Calculated properties

- barium-doped Hf0.25Zr0.75O2, monoclinic P21/c polymorph, 3.12% cation-site substitution, 1.56% of O sites vacant as compensation, fully relaxed, single Zr24Hf7BaO63 SQS: r2SCAN+rVV10 (remark: not checked against measurements) smallest pseudocubic lattice constant 5.116 Å, median of the three pseudocubic lattice parameters 5.249 Å, longest pseudocubic lattice parameter 5.286 Å
- monoclinic (P21/c) ZrO2 with Al on 12.5% of the cation sites and compensating vacancies on 3.12% of the O sites, clamped to the polar phase's (001) plane at 0% biaxial strain, in its own lowest orientation, one quasi-random Zr28Al4O62 cell: GGA-PBEsol (remark: not checked against measurements) smallest pseudocubic lattice constant 5.019 Å, median of the three pseudocubic lattice parameters 5.225 Å, longest pseudocubic lattice parameter 5.248 Å
- vacancy-compensated Be-doped ZrO2 in the antipolar Pbca structure, 3.12% Be on cation sites, 1.56% V_O on O sites, film constrained in plane to the (001) net of the polar phase, biaxially strained by 0%, own lowest-energy orientation, alloy modeled by one Zr31BeO63 SQS: DFT-LDA (remark: not checked against measurements) smallest pseudocubic lattice constant 4.979 Å, median of the three pseudocubic lattice parameters 5.034 Å, longest pseudocubic lattice parameter 5.208 Å
- Hf0.75Zr0.25O2, tetragonal, S.G. P42/nmc, 3.12% of cation sites occupied by Ge, fully relaxed, single Hf23Zr8GeO64 SQS: GGA-PBEsol (remark: not checked against measurements) smallest pseudocubic lattice constant 5.047 Å, median of the three pseudocubic lattice parameters 5.048 Å, longest pseudocubic lattice parameter 5.169 Å
- monoclinic (P21/c) HfO2 with Ce on 12.5% of the cation sites, clamped to the polar phase's (001) plane at -2% biaxial strain, in its own lowest orientation, one quasi-random Hf28Ce4O64 cell: r²SCAN (remark: not checked against measurements; the monoclinic phase is strongly distorted) smallest pseudocubic lattice constant 4.983 Å, median of the three pseudocubic lattice parameters 5.183 Å, longest pseudocubic lattice parameter 5.461 Å
- La-doped Pbcn HfO2 (6.25 cat.% La) with compensating O vacancies on 1.56% of O sites, film constrained in plane to the (001) net of the polar phase, biaxially strained by -2%, own lowest-energy orientation, alloy modeled by one Hf30La2O63 SQS: r²SCAN (remark: not checked against measurements) smallest pseudocubic lattice constant 4.956 Å, median of the three pseudocubic lattice parameters 5.175 Å, longest pseudocubic lattice parameter 5.751 Å
- HfO2:Gd (Pca2₁, 12.5% cation-site substitution, 3.12% of O sites vacant for charge balance), film constrained in plane to the (001) net of the polar phase, biaxially strained by 0%, own lowest-energy orientation, alloy modeled by one Hf28Gd4O62 SQS: r2SCAN+rVV10 (remark: not checked against measurements) smallest pseudocubic lattice constant 5.065 Å, median of the three pseudocubic lattice parameters 5.120 Å, longest pseudocubic lattice parameter 5.256 Å
- Hf0.5Zr0.5O2:La (Pca2₁, 12.5% cation-site substitution, 3.12% of O sites vacant for charge balance), film constrained in plane to the (001) net of the polar phase, biaxially strained by -2%, own lowest-energy orientation, alloy modeled by one Hf14Zr14La4O62 SQS: r²SCAN (remark: not checked against measurements) smallest pseudocubic lattice constant 5.023 Å, median of the three pseudocubic lattice parameters 5.202 Å, longest pseudocubic lattice parameter 5.338 Å